Computed values

1. Sn₃Ge₁₂Pb (P3m1, No. 156), -1% uniaxial strain along [11-20]: r²SCAN energy difference ΔE with respect to the unstrained lattice 0.780 meV/atom, σ_uniaxial (tensile > 0) -0.930 GPa
2. MgBeMn₂Te₄ (magnesium beryllium manganese telluride) (Cm, No. 8), +1.5% uniaxial strain along [010]: SevenNet-l3i5 (machine-learned potential) (remark: doubtful) energy difference ΔE with respect to the unstrained lattice 0.771 meV/atom, σ_uniaxial (tensile > 0) 0.542 GPa
3. alpha-quartz GeO₂, -0.75% uniaxial strain along [1-100]: GGA-PBEsol energy difference ΔE with respect to the unstrained lattice 0.197 meV/atom, σ_uniaxial (tensile > 0) -0.356 GPa
4. HP-clinoenstatite MgSiO₃, -1% biaxial strain in the (100) plane: PET-MAD-S 1.6 (machine-learned potential) energy difference ΔE with respect to the unstrained lattice 1.724 meV/atom, ⟨σ_∥⟩ (tension positive) -2.799 GPa
5. intermetallic YCu₂Sn₂ (P4/nmm, No. 129), +1% biaxial strain in the (001) plane: HSE energy difference ΔE with respect to the unstrained lattice 1.597 meV/atom, ⟨σ_∥⟩ (tension positive) 1.224 GPa
6. Mo₄AlGeC₂ (P6̄m2, No. 187), +2.4% biaxial strain in the (10-10) plane, other dimensions held: PET-OMat-S (machine-learned potential) energy difference ΔE with respect to the unstrained lattice 18.98 meV/atom, ⟨σ_∥⟩ (tension positive) 8.787 GPa
7. IrRhSi₂ (iridium rhodium silicide) (P2₁/m, No. 11), -1% biaxial strain in the (010) plane: SevenNet-l3i5 (machine-learned potential) energy difference ΔE with respect to the unstrained lattice 1.576 meV/atom, ⟨σ_∥⟩ (tension positive) -1.715 GPa
8. Cu₂HgTiS₄ (copper mercury titanium sulfide) (I4̄2m, No. 121), +0.75% uniaxial strain along [100]: GGA-PBEsol energy difference ΔE with respect to the unstrained lattice 0.103 meV/atom, σ_uniaxial (tensile > 0) 0.252 GPa
9. intermetallic Ti₃MoAl₂ (P3̄m1, No. 164), +0.75% uniaxial strain along [0001]: GGA-PBEsol energy difference ΔE with respect to the unstrained lattice 0.671 meV/atom, σ_uniaxial (tensile > 0) 1.830 GPa
10. B-Ta₂O₅, +1.5% uniaxial strain along [100]: WC energy difference ΔE with respect to the unstrained lattice 2.099 meV/atom, σ_uniaxial (tensile > 0) 3.745 GPa
11. Cs3RbSn4Bi4 (Cm), -3% uniaxial strain along [001]: r²SCAN energy difference ΔE with respect to the unstrained lattice 3.595 meV/atom, σ_uniaxial (tensile > 0) -0.846 GPa
12. Nb₂O₅ (niobium oxide) (C2/m, No. 12), +3% shear strain between [001] and [010]: GGA-PBEsol energy difference ΔE with respect to the unstrained lattice 0.917 meV/atom, tangential stress 0.557 GPa